Calculated properties

Within HSE06 ΔSCF on r2SCAN+rVV10 geometries, a C atom (bonded to H, O and 2 C) of intact adsorbed iPrOH on clean GaN(10-10) surface (areal coverage of 1.01 per square nanometer) (remark: not checked against measurements; at best metastable, as a reacted form is lower) is found to have a C 1s BE shift referenced to C bonded to H, O and 2 C in gas-phase iPrOH of -0.49 eV.
A C atom (in C5H5; bonded to 2 H and 2 C) of reacted MgCp2 (turned into C10H10ClMg (with Cl from the slab, on Cl and Si)) on Si0.5Ge0.5(100)-(2×1), with one Cl on each dimer atom (coverage 0.82 per nm²) was studied in HSE06 ΔSCF on r2SCAN+rVV10 geometries (remark: not checked against measurements; one random arrangement of the alloy; other products may be lower), where its C 1s binding energy shift relative to C bonded to H, 2 C and Mg in gas-phase MgCp2 equals 0.33 eV.
A C atom (bonded to 3 H and C) of intact adsorbed AlH3(NEtMe2) on hydroxylated α-Al2O3(0001), with 15.3 bridging OH per nm² (coverage 0.73 per nm²) was studied in PBEsol ΔSCF on r2SCAN+rVV10 geometries (remark: not checked against measurements), where its core-level C 1s binding-energy shift (relative to C bonded to 3 H and C in gaseous AlH3(NEtMe2)) equals -1.06 eV.
Within PBEsol ΔSCF on r2SCAN+rVV10 geometries, a C atom (bonded to O and S, and to N of the surface) of intact adsorbed COS on bare TiN(100) (coverage 0.86 per nm²) (remark: not checked against measurements) is found to have a C 1s CLS with the bare substrate's work function added, vs. gaseous COS (C site bonded to O and S) of -5.40 eV.
Within PBEsol ΔSCF on r2SCAN+rVV10 geometries, a C atom (in C9H21O3Ti; bonded to H, O and 2 C; one of 3 alike) of the adsorbed product of the step O-H* + Ti(OiPr)4 → O-Ti(OiPr)3* + iPrOH on hydroxylated m-HfO2(001) at a bridging OH coverage of 7.6 nm⁻² (areal coverage of 0.95 per square nanometer) (remark: not checked against measurements; the product may have lower forms) is found to have a core-level C 1s binding-energy shift (relative to C bonded to H, O and 2 C in gaseous Ti(OiPr)4) of -0.36 eV.
Within HSE06 ΔSCF on r2SCAN+rVV10 geometries, a C atom (bonded to H, O and 2 C) of intact adsorbed AlMe2(OiPr) on α-cristobalite-type SiO2(101) with a surface fluorine concentration of 4.9 × 10¹⁸ atoms m⁻² (areal coverage of 0.61 per square nanometer) (remark: not checked against measurements) is found to have an EB(C 1s) − EB(C 1s of C bonded to H, O and 2 C in gaseous AlMe2(OiPr)) of 1.43 eV.
Within PBEsol ΔSCF on r2SCAN+rVV10 geometries, a C atom (in C5H13O2Si; bonded to 3 H and O; 3.2 Å above the adsorbate-free surface's top heavy atom) of the adsorbed product of the step N-H* + Si(nPr)(OMe)3 → N-Si(nPr)(OMe)2* + MeOH on Si3N4(0001) (β phase, NH2: 6.0 nm⁻², NH: 6.0 nm⁻²) (areal coverage of 0.67 per square nanometer) (remark: not checked against measurements; the product may have lower forms) is found to have a core-level C 1s binding-energy shift (relative to C bonded to 3 H and O in gaseous Si(nPr)(OMe)3, a mean over 3 such atoms) of -1.01 eV.
Within r2SCAN ΔSCF on r2SCAN+rVV10 geometries, a C atom (in C2H6Al; bonded to 3 H and Al; C-Al 1.95 Å) of the adsorbed product of the step AlMe3 → AlMe2* + Me* on bare InP(110) (coverage 0.68 per nm²) (remark: not checked against measurements; the product may have lower forms) is found to have a C 1s photoelectron binding-energy shift ΔEb, taking C bonded to 3 H and Al in gaseous (CH3)3Al as zero of -1.18 eV, a C 1s core-level shift in the initial-state approximation, referenced to C bonded to 3 H and Al in gaseous Al(CH3)3 of 0.41 eV and a final-state part of the C 1s binding-energy shift vs. C bonded to 3 H and Al in gas-phase TMA of -1.59 eV.
A C atom (bonded to 2 H at 1.09 Å and 2 Si at 1.93 to 1.97 Å; bonded to the added H; 1.3 Å into the amorphous SiO2 from the interface at the Si face (0001) of 4H-SiC) at interstitial H (charge 0; spin moment 1 μB; 1.5 Å into the amorphous SiO2 from the interface at the Si face (0001) of 4H-SiC) in a stack of nitrided SiO2 on the polar faces of 4H-SiC was studied in HSE06 ΔSCF (remark: atoms' shifts narrowly missed their lab check; one small model of the interface; the mean of any spin-split line; includes a wider rearrangement of the stack; atoms move off their sites), where its defect-induced shift in the C 1s binding energy of the same atom equals -0.01 eV.
Within HSE06 ΔSCF on r2SCAN+rVV10 geometries, a C atom (bonded to H, 2 C and Hf; one of 5 alike) of intact adsorbed HfCp(NMe2)3 on bare (100)-oriented germanium surface with asymmetric dimers in a primitive (2×2) pattern (areal coverage of 0.78 per square nanometer) (remark: not checked against measurements; partly dissociated, with a bond stretched by over 18%; less sure, as electrons probably drifted into a level that the hole pulls down) is found to have a C 1s core-level shift with respect to C bound to H, 2 C and Hf in gas-phase CpHf(NMe2)3 of 0.18 eV.
Within PBEsol ΔSCF on r2SCAN+rVV10 geometries, a C atom (bonded to 3 H and C; one of 3 alike) of intact adsorbed tBuCOOH on adsorbate-free Cu(111) (areal coverage of 1.14 per square nanometer) (remark: not checked against measurements; the hole is probably overscreened in this small cell) is found to have a core-level C 1s binding-energy shift (relative to C bonded to 3 H and C in gaseous tBuCOOH, a mean over 3 such atoms, after adding the adsorbate-free surface's work function) of -0.71 eV.
Within r2SCAN ΔSCF on r2SCAN+rVV10 geometries, a C atom (bonded to 3 C, and to Mo of the surface) of intact adsorbed Pt(MeCp)Me3 on adsorbate-free Mo(110) (areal coverage of 0.89 per square nanometer) (remark: not checked against measurements; partly dissociated, with a bond stretched by over 18%) is found to have a core-level C 1s binding-energy shift (relative to C bonded to 3 C and Pt in gaseous Pt(MeCp)Me3, after adding the adsorbate-free surface's work function) of -1.21 eV, an initial-state part of the C 1s shift (relative to C bonded to 3 C and Pt in gaseous Pt(MeCp)Me3, after adding the adsorbate-free surface's work function) of 1.26 eV and a final-state (screening) part of the C 1s shift (relative to C bonded to 3 C and Pt in gaseous Pt(MeCp)Me3, after adding the adsorbate-free surface's work function) of -2.47 eV.
Within PBEsol ΔSCF on r2SCAN+rVV10 geometries, a C atom (in C6H18N3Zr; bonded to 3 H and N; C-N 1.47 Å; one of 5 alike) of reacted Zr(NMe2)4 (split into C6H18N3Zr (on O and Zr) and C2H6N (on Zr)) on bare (-111) surface of monoclinic ZrO2 (areal coverage of 0.75 per square nanometer) (remark: not checked against measurements; other products may be lower) is found to have a carbon 1s core-level binding-energy shift relative to gas-phase TDMAZ C bonded to 3 H and N, averaged over 8 atoms of -0.34 eV.
Within PBEsol ΔSCF on r2SCAN+rVV10 geometries, a C atom (bonded to 3 H and Si; C-Si 1.86 Å; one of 2 alike) of intact adsorbed SiMe3(NMe2) on Ru(0001), with a quarter layer of O in hcp hollows (2×2) (coverage 0.99 per nm²) (remark: not checked against measurements; the hole is probably overscreened in this small cell) is found to have a core-level C 1s binding-energy shift (relative to C bonded to 3 H and Si in gaseous SiMe3(NMe2), after adding the adsorbate-free surface's work function) of -0.11 eV.
Within r2SCAN ΔSCF, a gallium-on-silicon substitution next to an oxygen-on-carbon substitution in 4H-silicon carbide (4H polytype, charge +1, on the Si site with 4 C at 1.89 to 1.90 Å and the C site with 4 Si at 1.88 to 1.90 Å, atom: C with 3 Si at 1.85 to 1.88 Å and 1 Ga at 1.94 Å, 1.9 Å from the defect) (remark: such values missed their lab check) is found to have a C 1s binding energy shift with respect to the corresponding site in the pristine bulk of 0.05 eV, a C 1s binding energy minus its site-averaged value in the defect-free lattice of 0.08 eV, an initial-state term of ΔEB(C 1s) (defective minus perfect crystal, same site) of 0.12 eV and a screening contribution to the C 1s binding-energy shift with respect to the corresponding site in the pristine crystal of -0.07 eV.
Within r2SCAN ΔSCF on r2SCAN+rVV10 geometries, a C atom (in C5H7O2; bonded to O and 2 C; one of 2 alike) of reacted acetylacetone (enol) (split into C5H7O2 (on Zn) and H (on O)) on fluorinated ZnO(10-10) surface of wurtzite, 11.9 F per nm² (areal coverage of 0.75 per square nanometer) (remark: not checked against measurements; the surface is metastable, as it has a lower form; other products may be lower) is found to have a carbon 1s core-level binding-energy shift relative to C bonded to O and 2 C in gaseous Hacac, C-O 1.25 Å, C-C 1.43 to 1.50 Å of 0.23 eV, an initial-state part of the C 1s shift (relative to C bonded to O and 2 C in gaseous Hacac, C-O 1.25 Å, C-C 1.43 to 1.50 Å) of 1.69 eV and a final-state (screening) part of the C 1s shift (relative to C bonded to O and 2 C in gaseous Hacac, C-O 1.25 Å, C-C 1.43 to 1.50 Å) of -1.46 eV.
Mg on C's site next to Sn on C's site in C in Fd-3m (charge -2, atom: C with 2 C at 1.42 Å, 1 Mg at 1.81 Å and 1 Sn at 2.04 Å, 1.7 Å from the defect) was studied in HSE06 ΔSCF on r2SCAN geometries (remark: such values missed their lab check; one k-point can split like atoms by about 0.3 eV), where its C 1s core-level shift relative to the perfect crystal equals -7.06 eV.
Within HSE06 ΔSCF on r2SCAN+rVV10 geometries, a C atom (in C2H6N; bonded to 3 H and N; one of 2 alike) of reacted Ta(NMe2)5 (split into C8H24N4Ta (on Al and N) and C2H6N (on Al)) on clean AlN(10-10) surface (areal coverage of 0.59 per square nanometer) (remark: not checked against measurements; other products may be lower) is found to have a ΔBE(C 1s) referenced to C with 3 H neighbors and one N neighbor in gaseous Ta(NMe2)5 of -0.59 eV.
A C atom (in CO; bonded to O, and to 3 Ir of the surface) of the adsorbed product of the step CCTBA → CO* + C11H10Co2O5* (CCTBA dissociates at its Co-C bond) on adsorbate-free Ir(111) (areal coverage of 0.98 per square nanometer) was studied in RPBE ΔSCF on r2SCAN+rVV10 geometries (remark: not checked against measurements; the product may have lower forms), where its core-level C 1s binding-energy shift (relative to C bonded to O and Co in gaseous CCTBA, a mean over 6 such atoms, after adding the adsorbate-free surface's work function) equals -2.14 eV.
A C atom (in C2H5Zn; bonded to 2 H, C and Zn) of the adsorbed product of the step ZnEt2 → ZnEt* + Et* on bare rutile TiO2(110) (coverage 0.87 per nm²) was studied in r2SCAN ΔSCF on r2SCAN+rVV10 geometries (remark: not checked against measurements; the product may have lower forms), where its C 1s CLS relative to C bonded to 2 H, C and Zn in gas-phase DEZ equals -0.03 eV, its initial-state part of the C 1s binding-energy shift relative to C bonded to 2 H, C and Zn in gaseous diethylzinc equals 1.22 eV and its final-state (screening) part of the C 1s shift (relative to C bonded to 2 H, C and Zn in gaseous ZnEt2) equals -1.25 eV.
Within RPBE ΔSCF on r2SCAN+rVV10 geometries, a C atom (bonded to H and 2 C, and to Ru of the surface; one of 4 alike) of intact adsorbed phenol on bare RuAl(110) (coverage 1.00 per nm²) (remark: not checked against measurements) is found to have a core-level C 1s binding-energy shift (relative to C bonded to H and 2 C in gaseous phenol, a weighted mean over 5 such atoms, after adding the adsorbate-free surface's work function) of -1.29 eV.
A C atom (bonded to O and 2 C, and to Pt of the surface; C-O 1.34 Å, C-C 1.43 to 1.53 Å, C-surface Pt 2.24 Å) of intact adsorbed hexafluoroacetylacetone (enol) on adsorbate-free Pt(111) (areal coverage of 0.94 per square nanometer) was studied in r2SCAN ΔSCF on r2SCAN+rVV10 geometries (remark: not checked against measurements), where its core-level C 1s binding-energy shift (relative to C bonded to O and 2 C in gaseous Hhfac, 1.31, 1.36 and 1.52 Å from its heavy neighbours, after adding the adsorbate-free surface's work function) equals -2.59 eV, its initial-state part of the C 1s shift (relative to C bonded to O and 2 C in gaseous Hhfac, 1.31, 1.36 and 1.52 Å from its heavy neighbours, after adding the adsorbate-free surface's work function) equals 0.52 eV and its final-state (screening) part of the C 1s shift (relative to C bonded to O and 2 C in gaseous Hhfac, 1.31, 1.36 and 1.52 Å from its heavy neighbours, after adding the adsorbate-free surface's work function) equals -3.11 eV.
Within PBEsol ΔSCF on r2SCAN+rVV10 geometries, a C atom (in C4F5; bonded to F and C, and to O of the surface) of reacted hexafluorobutadiene (split into F (on Ga) and C4F5 (on Ga and O)) on bare β-Ga2O3 (010) surface (areal coverage of 0.73 per square nanometer) (remark: not checked against measurements; the surface is metastable, as it has a lower form; other products may be lower; less sure, as electrons probably drifted into a level that the hole pulls down) is found to have a BE(C 1s) − BE(C 1s, C bonded to 2 F and C in C4F6 gas) of -0.87 eV.
Within r2SCAN ΔSCF on r2SCAN+rVV10 geometries, a C atom (bonded to H, 2 C and Ru; one of 4 alike) of intact adsorbed (2,4-dimethylpentadienyl)(ethylcyclopentadienyl)ruthenium on adsorbate-free W(110) (areal coverage of 0.88 per square nanometer) (remark: not checked against measurements; partly dissociated, with a bond stretched by over 18%; a charge-transfer final state, so the main line may lie higher) is found to have a core-level C 1s binding-energy shift (relative to C bonded to H, 2 C and Ru in gaseous Ru(EtCp)(dmpd), a mean over 4 such atoms, after adding the adsorbate-free surface's work function) of -0.45 eV and a final-state (screening) part of the C 1s shift (relative to C bonded to H, 2 C and Ru in gaseous Ru(EtCp)(dmpd), a mean over 4 such atoms, after adding the adsorbate-free surface's work function) of -2.07 eV.
Within HSE06 ΔSCF on r2SCAN+rVV10 geometries, a C atom (bonded to 3 F and C; C-F 1.34 to 1.35 Å, C-C 1.53 Å) of intact adsorbed hexafluoroacetylacetone (enol) on clean GaAs(110) surface (areal coverage of 0.74 per square nanometer) (remark: not checked against measurements) is found to have a C 1s CLS (reference: C in gas-phase Hhfac, bonded to 3 F and C, heavy-neighbour distances 1.32, 1.34, 1.35, 1.54 Å) of -2.24 eV.
Within all-electron r2SCAN ΔSCF on r2SCAN+rVV10 geometries, a C atom (bonded to H and 2 C; one of 2 alike) of gaseous pyrrole (free molecule) is found to have a C 1s CLS relative to C coordinated to 4 H in an isolated CH4 molecule of -0.98 eV.
A C atom (bonded to H and 2 C, and to Ni of the surface) of intact adsorbed RuCp2 on bare NiSi(010), in the setting Pnma, whose b is the shortest axis (coverage 0.89 per nm²) was studied in r2SCAN ΔSCF on r2SCAN+rVV10 geometries (remark: not checked against measurements; the thin slab distorts; the surface is metastable, as it has a lower form; partly dissociated, with a bond stretched by over 18%), where its C 1s CLS (reference: C bonded to H, 2 C and Ru in RuCp2 gas, adsorbate-free surface WF added) equals -1.15 eV, its initial-state part of the C 1s shift (relative to C bonded to H, 2 C and Ru in gaseous RuCp2, after adding the adsorbate-free surface's work function) equals 1.31 eV and its final-state (screening) part of the C 1s shift (relative to C bonded to H, 2 C and Ru in gaseous RuCp2, after adding the adsorbate-free surface's work function) equals -2.46 eV.
Within PBEsol ΔSCF on r2SCAN+rVV10 geometries, a C atom (bonded to 3 H and C; one of 6 alike) of intact adsorbed Ti(OiPr)4 on bare C54-TiSi2(001) (coverage 0.64 per nm²) (remark: not checked against measurements; the thin slab distorts; the surface is metastable, as it has a lower form; the hole is probably overscreened in this small cell; a charge-transfer final state, so the main line may lie higher) is found to have a core-level C 1s binding-energy shift (relative to C bonded to 3 H and C in gaseous Ti(OiPr)4, after adding the adsorbate-free surface's work function) of -1.03 eV.
A C atom (bonded to 3 H and Si; one of 3 alike) of gaseous hydroxytrimethylsilane (SiMe3(OH)) (isolated molecule) was studied in CCSD(T) with a fixed core hole on r2SCAN+rVV10 geometries, where its C 1s CLS relative to C coordinated to 4 H in an isolated CH4 molecule equals -0.96 eV.
A C atom (in C2H6N; bonded to 3 H and N; one of 2 alike) of reacted ZrCp(NMe2)3 (split into C9H17FN2Zr (with F from the slab, on F) and C2H6N (on Si)) on fluorine-passivated Si(100)-2×1 surface with a single F on every dimer atom (areal coverage of 0.85 per square nanometer) was studied in HSE06 ΔSCF on r2SCAN+rVV10 geometries (remark: not checked against measurements; other products may be lower), where its C 1s core-level shift relative to C bonded to 3 H and N in gas-phase ZrCp(NMe2)3 equals 0.23 eV.